Computed values

[PBE] ordered YTa0.5Nb0.5O4 (P-1, #2) (remark: doubtful: the cell and its end members may not have kept one structure): alloy formation enthalpy from the P21/c parent compounds YNbO4 and YTaO4 = 0.214 meV atom⁻¹